First-principles data

LaMgPdGe<sub>2</sub> (I-4m2) | r²SCAN | ε′(633 nm): 3.6 | ε<sub>2</sub> at 633 nm: 15
BaPd<sub>2</sub>Pt (R-3m) | r²SCAN | ε′(633 nm): 1.6 | ε<sub>2</sub> at 633 nm: 20
LaMgBi<sub>2</sub> (P4/mmm) | r²SCAN+rVV10 | ε′(633 nm): -2.9 | ε<sub>2</sub> at 633 nm: 7.2
ZrTi<sub>2</sub>Pd<sub>9</sub> (P4/mmm) | r²SCAN | ε′(633 nm): 12 | ε<sub>2</sub> at 633 nm: 50
Sr<sub>3</sub>Pt<sub>2</sub>Ge<sub>4</sub> (C2/m) | r²SCAN | ε′(633 nm): 4.4 | ε<sub>2</sub> at 633 nm: 13
MnNiRhSn (F-43m) | r²SCAN | ε′(633 nm): 1.9 | ε<sub>2</sub> at 633 nm: 13
KCuZrTe2Se (Cmcm) | r²SCAN+rVV10 | ε′(633 nm): 13 | ε<sub>2</sub> at 633 nm: 10
HfCoB<sub>3</sub> (Cmcm) | r²SCAN | ε′(633 nm): 7.4 | ε<sub>2</sub> at 633 nm: 20
RuAl<sub>12</sub> (Im-3) | r²SCAN | ε′(633 nm): -16 | ε<sub>2</sub> at 633 nm: 48
LaNiAuSi<sub>2</sub> (I-4m2) | r²SCAN | ε′(633 nm): 3.9 | ε<sub>2</sub> at 633 nm: 14
CoRh<sub>2</sub>Ir (I4/mmm) | r²SCAN | ε′(633 nm): -28 | ε<sub>2</sub> at 633 nm: 40
MoPt<sub>2</sub> (Immm) | r²SCAN | ε′(633 nm): 11 | ε<sub>2</sub> at 633 nm: 38
Ti3TaNb4 (Immm) | r²SCAN | ε′(633 nm): -4.6 | ε<sub>2</sub> at 633 nm: 15
YHfNi<sub>2</sub>Al<sub>4</sub> (Amm2) | r²SCAN | ε′(633 nm): 0.19 | ε<sub>2</sub> at 633 nm: 23
Lu<sub>4</sub>PdGa<sub>12</sub> (Im-3m) | r²SCAN | ε′(633 nm): -6.5 | ε<sub>2</sub> at 633 nm: 27
LaZr<sub>8</sub> (I4/mmm) | r²SCAN | ε′(633 nm): -8.0 | ε<sub>2</sub> at 633 nm: 21
Ti<sub>2</sub>Ga<sub>3</sub> (Fdd2) | r²SCAN | ε′(633 nm): 1.2 | ε<sub>2</sub> at 633 nm: 20
CaCu5-type YCu<sub>5</sub> | r²SCAN | ε′(633 nm): -8.7 | ε<sub>2</sub> at 633 nm: 10
Pd<sub>3</sub>Pt<sub>2</sub>Ag<sub>3</sub> (Immm) | r²SCAN | ε′(633 nm): -11 | ε<sub>2</sub> at 633 nm: 18
Sc<sub>4</sub>Ru<sub>2</sub>PdZn (R-3m) | r²SCAN | ε′(633 nm): -2.2 | ε<sub>2</sub> at 633 nm: 13
Sc<sub>2</sub>Ru<sub>5</sub>B<sub>2</sub>Sb (P4/mbm) | r²SCAN | ε′(633 nm): 8.3 | ε<sub>2</sub> at 633 nm: 13
NbFeNiAl (F-43m) | r²SCAN | ε′(633 nm): 9.9 | ε<sub>2</sub> at 633 nm: 25
EuPo (Fm-3m) | r²SCAN+rVV10 | ε′(633 nm): 7.3 | ε<sub>2</sub> at 633 nm: 1.8
MnRu<sub>2</sub>As (Fm-3m) | r²SCAN | ε′(633 nm): 11 | ε<sub>2</sub> at 633 nm: 18
Sc4Rh5Cu (P4/mmm) | r²SCAN | ε′(633 nm): -4.1 | ε<sub>2</sub> at 633 nm: 13
YMnFeB<sub>2</sub> (I-4m2) | r²SCAN | ε′(633 nm): 2.1 | ε<sub>2</sub> at 633 nm: 16
TiV<sub>2</sub>Co<sub>9</sub> (P4/mmm) | r²SCAN | ε′(633 nm): 3.3 | ε<sub>2</sub> at 633 nm: 48
BaRhAg<sub>2</sub>In<sub>4</sub> (R-3m) | r²SCAN | ε′(633 nm): -3.1 | ε<sub>2</sub> at 633 nm: 13
Ni9Ge2Sb (P4/mmm) | r²SCAN | ε′(633 nm): -15 | ε<sub>2</sub> at 633 nm: 26
HoRuGa<sub>3</sub> (Pm-3m) | r²SCAN | ε′(633 nm): 2.1 | ε<sub>2</sub> at 633 nm: 25
Ti3Rh5Pd (P63/mcm) | r²SCAN | ε′(633 nm): 16 | ε<sub>2</sub> at 633 nm: 45
Ta<sub>5</sub>W<sub>3</sub> (Cmmm) | r²SCAN | ε′(633 nm): -1.5 | ε<sub>2</sub> at 633 nm: 14